Computed values

Y2Sc (P-62m) was studied in r2SCAN, where its net spin moment equals 0.00 Bohr magnetons per atom. Within r2SCAN, Cu(O2)(SeO3) (P21/c) is found to have a net spin moment of 0.00 Bohr magnetons per atom. Within r2SCAN+rVV10, Fr2CuO2 (francium copper oxide) (I4/mmm) is found to have a net spin moment of 0.20 Bohr magnetons per atom. Within r2SCAN+rVV10, ClCs2O2 (C2/m) is found to have a net spin moment of 0.20 Bohr magnetons per atom. Within r2SCAN, Tl2PbPu3O12 (thallium lead plutonium oxide) (C2) is found to have a net spin moment of 0.00 Bohr magnetons per atom. Within r2SCAN, HfCrSi (hafnium chromium silicide) (P4/nmm) is found to have a net spin moment of 0.00 Bohr magnetons per atom. Sc2AuN (Cmcm) was studied in r2SCAN, where its net spin moment equals 0.07 Bohr magnetons per atom. the Y-Co-Zn compound Y4Co3Zn (Pmm2) was studied in r2SCAN, where its net spin moment equals 0.00 Bohr magnetons per atom. NaTl3Pu2Se6 (sodium thallium plutonium selenide) (C2/m) was studied in r2SCAN+rVV10, where its net spin moment equals 0.00 Bohr magnetons per atom. TlNpO(PO4) (C2/c) was studied in r2SCAN+U, where its net spin moment equals 0.38 Bohr magnetons per atom. Ba2ZnRhO6 (barium zinc rhodium oxide) (Fm-3m) was studied in r2SCAN, where its net spin moment equals 0.00 Bohr magnetons per atom. Within r2SCAN, Na2MnPuSe4 (sodium manganese plutonium selenide) (P2/m) is found to have a net spin moment of 1.12 Bohr magnetons per atom. CuGdOS (P4/nmm) was studied in r2SCAN, where its net spin moment equals 0.00 Bohr magnetons per atom. NbV2Ge6 (niobium vanadium germanide) (C222) was studied in r2SCAN, where its net spin moment equals 0.11 Bohr magnetons per atom. KAgScBr6 (potassium silver scandium bromide) (C2) was studied in r2SCAN+rVV10, where its net spin moment equals 0.00 Bohr magnetons per atom. Rb2KNiF6 (I4/mmm) was studied in r2SCAN+U, where its net spin moment equals 0.10 Bohr magnetons per atom.